Nb-Sn-Pb compound Nb6SnPb [Pm-3, #200] by LAK (remark: doubtful) -> density of states N(E) averaged over approximately E_F ± 0.4 eV 0.971 states/eV per atom
platinum palladium nickel silicide PtPd2NiSi4 [Pm, #6] by PBEsol -> density of states N(E) averaged over approximately E_F ± 0.4 eV 0.268 states/eV per atom
CuCr2Se4 [I41/amd], Ti substituting for Cr, 1 in 8 by r2SCAN -> density of states N(E) averaged over approximately E_F ± 0.4 eV 0.260 states/eV per atom, spin polarisation near the Fermi level 50.21 %, net spin magnetization integrated over the cell 18.87 Bohr magnetons, largest on-site spin moment 2.764 Bohr magnetons
fcc gold by PBEsol -> density of states N(E) averaged over approximately E_F ± 0.4 eV 0.295 states/eV per atom
ordered Ta0.5Nb0.5C [Pmma, #51], neutral Nb-on-Ta antisite, 32-atom cell by PBEsol -> density of states N(E) averaged over approximately E_F ± 0.4 eV 0.417 states/eV per atom
BeNi [R-3m] by r2SCAN -> density of states N(E) averaged over approximately E_F ± 0.4 eV 0.366 states/eV per atom
titanium cobalt nickel silicide TiCoNi2Si2 [Pmc21, #26], neutral vacant Co site, 24-atom cell by PBE -> density of states N(E) averaged over approximately E_F ± 0.4 eV 0.740 states/eV per atom
HfPt2S5Te [Cm] by PBE+D3(BJ) (remark: doubtful) -> density of states N(E) averaged over approximately E_F ± 0.4 eV 0.186 states/eV per atom
molybdenum chromium telluride MoCrTe4 [P-6m2, #187], neutral vacant Cr site, 24-atom cell by rev-vdW-DF2 -> density of states N(E) averaged over approximately E_F ± 0.4 eV 0.370 states/eV per atom, spin polarisation near the Fermi level 29.28 %, net spin magnetization integrated over the cell 5.429 Bohr magnetons, largest on-site spin moment 2.061 Bohr magnetons
WP (tungsten phosphide) [P-6m2, #187], neutral vacant W site, 36-atom cell by optB88-vdW -> density of states N(E) averaged over approximately E_F ± 0.4 eV 0.389 states/eV per atom
hafnium titanium carbide Hf2TiC3 [P2/m, #10] by PW91 -> density of states N(E) averaged over approximately E_F ± 0.4 eV 0.149 states/eV per atom
Bi2RuFeO6 [R3], Pt substituting for Ru, 1 in 4 by r2SCAN (remark: not the ground state) -> density of states N(E) averaged over approximately E_F ± 0.4 eV 0.300 states/eV per atom, spin polarisation near the Fermi level -92.10 %, net spin magnetization integrated over the cell 22 Bohr magnetons, largest on-site spin moment 3.702 Bohr magnetons
CaHfIrZn [F-43m], neutral Ca-on-Zn antisite, 32-atom cell by PBEsol -> density of states N(E) averaged over approximately E_F ± 0.4 eV 0.580 states/eV per atom
PtTe2 (platinum ditelluride) [P-3m1, #164] by PBEsol -> density of states N(E) averaged over approximately E_F ± 0.4 eV 0.399 states/eV per atom
2H-barium cobaltite [P63/mmc, #194], neutral vacant Ba site, 30-atom cell by PBE -> density of states N(E) averaged over approximately E_F ± 0.4 eV 0.408 states/eV per atom, spin polarisation near the Fermi level -71.21 %, net spin magnetization integrated over the cell 7.984 Bohr magnetons, largest on-site spin moment 0.946 Bohr magnetons
NiS [P-3m1], neutral S vacancy, 36-atom cell by LDA -> density of states N(E) averaged over approximately E_F ± 0.4 eV 0.748 states/eV per atom